Within r2SCAN+U and HSE06, GaCr(BO3)2 (R-3, No. 148) is found to have a high-frequency relative permittivity of 3.70, an ionic permittivity of 5.12, an index of refraction (n) of 1.92, a n_max − n_min of 0.101, a R (below Eg) of 0.100 and an αe of 9.75 Å³ per formula unit.

CaAgBiF6 (P42nm) was studied in HSE06 hybrid DFT, where its high-frequency relative permittivity equals 2.41, its index of refraction (n) equals 1.55, its n_max − n_min equals 0.047, its R (below Eg) equals 0.047 and its αe equals 11.8 Å³ per formula unit.

Within r2SCAN+U and HSE06, CaCoAs2O7 (P21/c, No. 14) is found to have a high-frequency relative permittivity of 3.08, an ionic permittivity of 5.30, an index of refraction (n) of 1.75, a n_max − n_min of 0.029, a R (below Eg) of 0.075 and an αe of 14.1 Å³ per formula unit.

Within HSE06 hybrid DFT, sodium dysprosium sulfide (NaDyS2) (R-3m, No. 166) is found to have a high-frequency relative permittivity of 4.66, an index of refraction (n) of 2.16, a n_max − n_min of 0.245, a R (below Eg) of 0.135 and an αe of 11.8 Å³ per formula unit.

cesium manganese oxide (Cs3MnO3) (P-1, No. 2) was studied in PBEsol+U, where its high-frequency relative permittivity equals 3.99, its ionic permittivity equals 7.15, its index of refraction (n) equals 2.00, its n_max − n_min equals 0.198, its R (below Eg) equals 0.111 and its αe equals 19.2 Å³ per formula unit.

Within r2SCAN and r2SCAN+rVV10, cesium samarium cadmium telluride (CsSmCdTe3) (Cmcm, No. 63) is found to have a high-frequency relative permittivity of 6.14, an ionic permittivity of 5.85, an index of refraction (n) of 2.48, a n_max − n_min of 0.412, a R (below Eg) of 0.181 and an αe of 34.1 Å³ per formula unit.

Tb2OSeF2 (P63/m) was studied in r2SCAN meta-GGA, where its high-frequency relative permittivity equals 4.43, its ionic permittivity equals 8.97, its index of refraction (n) equals 2.11, its n_max − n_min equals 0.176, its R (below Eg) equals 0.127 and its αe equals 12.3 Å³ per formula unit.

Ce(AsO4)F (Pnma) was studied in HSE06 hybrid DFT, where its high-frequency relative permittivity equals 3.72, its index of refraction (n) equals 1.93, its n_max − n_min equals 0.113, its R (below Eg) equals 0.101 and its αe equals 11.7 Å³ per formula unit.

Bi2SeS2 (Immm) was studied in HSE06 hybrid DFT, where its high-frequency relative permittivity equals 14.0, its index of refraction (n) equals 3.74, its n_max − n_min equals 0.530, its R (below Eg) equals 0.334 and its αe equals 28.6 Å³ per formula unit.

spinel AgIn5S8 was studied in r2SCAN meta-GGA, where its high-frequency relative permittivity equals 7.06, its ionic permittivity equals 6.09, its index of refraction (n) equals 2.66, its n_max − n_min equals 0.000, its R (below Eg) equals 0.205 and its αe equals 51.4 Å³ per formula unit.

cubic double perovskite Sr2CaWO6 was studied in r2SCAN meta-GGA (remark: has imaginary modes), where its high-frequency relative permittivity equals 4.01, its index of refraction (n) equals 2.00, its n_max − n_min equals 0.000, its R (below Eg) equals 0.111, its αe equals 16.9 Å³ per formula unit and its highest LO frequency of the IR-active modes equals 792 cm-1.

ternary skutterudite Ge3Ir2S3 (R-3, No. 148) was studied in r2SCAN meta-GGA, where its high-frequency relative permittivity equals 12.0, its ionic permittivity equals 4.84, its index of refraction (n) equals 3.47, its n_max − n_min equals 0.024, its R (below Eg) equals 0.305 and its αe equals 27.2 Å³ per formula unit.